We ran SevenNet-l3i5 (machine-learned potential) on LaLuO$_{3}$ (space group P$\bar{6}$m2, #187) and found that its second-order elastic constant C$_{44}$ is 25.09 GPa, its VRH Poisson's ratio is 0.342, its polycrystalline longitudinal sound velocity is 4.968 km/s, its polycrystalline transverse sound velocity is 2.434 km/s and its θ$_{D}$^el is 300.5 K.
When TiGeO$_{4}$ (space group Cmmm, #65) ([001] axis strained by +1.5%, remaining dimensions unchanged) is calculated with r2SCAN, the calculated energy gap is 1.62 eV.
We ran PBEsol on Cs$_{2}$BiF$_{6}$ (space group P$\bar{3}$m1, #164) and found that its isotropic shear modulus μ (Hill approximation) is 9.36 GPa, its Young's modulus E in the Hill approximation is 24.45 GPa, its second-order elastic constant C$_{11}$ is 35.46 GPa, its second-order elastic constant C$_{12}$ is 16.11 GPa, its second-order elastic constant C$_{13}$ is 14.97 GPa and its second-order elastic constant C$_{33}$ is 27.31 GPa.
When BaSrZnSeO6 (space group F-43m) is calculated with r2SCAN (remark: doubtful), the directional harmonic mean hole mass ⟨1/m$_{h}$*⟩⁻¹ is 1.239 m_0.
We ran PET-OMat-S (machine-learned potential) on Mg$_{2}$BeHg$_{3}$Te$_{6}$ (space group P3m1, #156) and found that its lowest zone-centre optic mode frequency (negative when imaginary) is 16.82 cm^-1, its average κ$_{L}$ at 300 K is 0.737 W/(m·K), its phonon thermal conductivity perpendicular to the c-axis at 300 K is 0.829 W/(m·K), its c-axis κ$_{lat}$ at 300 K is 0.553 W/(m·K) and its isotopically pure lattice thermal conductivity κ$_{pure}$ at 300 K, averaged over x, y and z is 0.742 W/(m·K).
When CuAl$_{3}$P$_{2}$Se$_{2}$ (space group P$\bar{4}$m2, #115) (under biaxial strain of +2% in the (001) plane) is calculated with r²SCAN+D3(BJ)-ATM, the cell volume per atom is 21.2 Å3/atom.
We ran LDA on MgCN$_{2}$ (space group R$\bar{3}$m, #166) ([0001] axis strained by +1%, remaining dimensions unchanged) and found that its strain energy E$_{s}$ is 1.070 meV per atom and its tension-positive uniaxial stress is 4.114 GPa.
We ran r²SCAN+D3(BJ) on 4Ha-TaSe$_{2}$ ((0001) in-plane biaxial strain of -3%, no out-of-plane cell relaxation) (remark: without LO-TO splitting) and found that its maximum zone-center phonon frequency (no LO-TO splitting) is 287 cm^-1.
When Sr$_{2}$Ru$_{2}$NiIrAs$_{4}$ (space group C222, #21) is calculated with PET-OMat-S (machine-learned potential) (remark: without LO-TO splitting), the maximum zone-center phonon frequency (no LO-TO splitting) is 262 cm^-1.
We ran rVV10 on ordered TiS0.5Se0.5Te (space group P3m1) (remark: without LO-TO splitting) and found that its maximum zone-center phonon frequency (no LO-TO splitting) is 320 cm^-1.
When TiSn2Se6 (space group C2/m) is calculated with HSE06+D3(BJ), the calculated minimum direct band gap is 0.900 eV.
We ran AM05+U on Ag$_{2}$FeSnS$_{4}$ (space group Fmm2, #42) and found that its highest spin moment of any atom is 3.478 μB.
When Fr$_{4}$BiAsSb$_{4}$ (space group Fmm2, #42) is calculated with Hartree-Fock, the calculated minimum direct band gap is 3.923 eV.
We ran PBEsol on CoSb2-type IrN$_{2}$ (+0.75% strain applied along the [100] axis) (remark: without LO-TO splitting) and found that its maximum zone-center phonon frequency (no LO-TO splitting) is 872 cm^-1.
When AgCu$_{2}$AsTe$_{4}$ (space group I$\bar{4}$2m, #121) (under biaxial strain of -0.8% in the (001) plane) is calculated with MS0, the density of states N(E) averaged over approximately E$_{F}$ ± 0.2 eV is 0.230 states/eV per atom.
When rock salt ZrC (space group Fm$\bar{3}$m, #225) (under biaxial strain of +1.5% in the (110) plane) is calculated with LDA, the density of states N(E) averaged over approximately E$_{F}$ ± 0.2 eV is 0.153 states/eV per atom, the ⟨v$_{F}$⟩ is 5.438 10⁵ m/s, the strain energy E$_{s}$ is 9.211 meV per atom and the half-trace of the in-plane stress tensor (compression negative) is 7.631 GPa.
We ran r2SCAN on Cd4SO3 (space group P-43m) and found that its maximum zone-centre phonon frequency ω$_{max}$ of the modelled cell is 431.6 cm^-1 and its E$_{mix}$ (ref. CdS and CdO, both F$\bar{4}$3m) is 44.34 meV per atom.
When Hf$_{2}$Si (space group I4/mcm, #140) (+1% strain applied along the [110] axis) is calculated with PET-MAD-S 1.6 (machine-learned potential), the lowest zone-centre optic mode frequency (negative when imaginary) is 103.8 cm^-1.
We ran HSE06 on PbC2N2S2 (space group C2/c) and found that its calculated energy gap is 3.49 eV.
When VW (space group Fd$\bar{3}$m, #227) (under biaxial strain of +1.5% in the (111) plane) is calculated with MS-PBEl, the density of states N(E) averaged over approximately E$_{F}$ ± 0.2 eV is 0.893 states/eV per atom and the ⟨v$_{F}$⟩ is 5.128 10⁵ m/s.
We ran PBEsol on LaRu$_{2}$Ga$_{2}$B (space group P4/mmm, #123) and found that its density of states N(E) averaged over approximately E$_{F}$ ± 0.2 eV is 0.278 states/eV per atom, its isotropic shear modulus μ (Hill approximation) is 103.4 GPa, its Young's modulus E in the Hill approximation is 252.7 GPa, its second-order elastic constant C$_{11}$ is 359.7 GPa, its second-order elastic constant C$_{12}$ is 89.69 GPa and its second-order elastic constant C$_{13}$ is 59.56 GPa.
We ran PBEsol+DMFT on IrNiCu (space group I4mm, #107) (at p = 10 GPa) and found that its long-time d-shell moment in the paramagnet (maximum over sites) is 0.159 μB, its largest instantaneous d-shell magnetic moment is 1.039 μB and its effective mass enhancement is 1.259.
When ZrNi$_{6}$P$_{4}$ (space group P$\bar{6}$m2, #187) is calculated with HSE06, the density of states N(E) averaged over approximately E$_{F}$ ± 0.4 eV is 0.381 states/eV per atom.
We ran r2SCAN on Nb3Mo3Al2 (space group Pmm2) (remark: doubtful) and found that its bulk resistivity at room temperature is 115.9 μΩ cm.
When BaAg$_{2}$TiF$_{8}$ (space group P2/m, #10) is calculated with r2SCAN, the a-axis length is 4.524 Å, the unit-cell edge length b is 7.613 Å, the lattice parameter c is 5.510 Å, the density ρ is 4.866 g/cm^3, the average nearest-neighbor distance ⟨d$_{NN}$⟩ is 2.103 Å and the β (conventional cell) is 96.06 °.
We ran HSE06 on NiCuGa2 (space group I-4m2) (remark: without LO-TO splitting) and found that its maximum zone-center phonon frequency (no LO-TO splitting) is 227 cm^-1.
When Ni$_{3}$PtAl$_{4}$ (space group Pmmm, #47) is calculated with HSE06, the cell volume per atom is 12.5 Å3/atom.
When Sr$_{3}$Sc$_{4}$O$_{9}$ (space group R$\bar{3}$, #148) is calculated with HSE06, the calculated minimum direct band gap is 5.269 eV.
When Zn$_{6}$TaV$_{3}$O$_{16}$ (space group Cm, #8) is calculated with PBEsol, the cell volume per atom is 11.3 Å3/atom.
We ran SevenNet-l3i5 (machine-learned potential) on δ′-NbN (-0.8% strain applied along the [0001] axis) (remark: without LO-TO splitting) and found that its maximum zone-center phonon frequency (no LO-TO splitting) is 620 cm^-1.
We ran HSE06 on Y4BNS2 (space group P2/m, No. 10) and found that its enthalpy of formation is -1.66 eV atom⁻¹.
When InAlB$_{2}$P$_{4}$ (space group Pmm2, #25) (at p = 5 GPa) is calculated with HSE06, the calculated energy gap is 0.89 eV.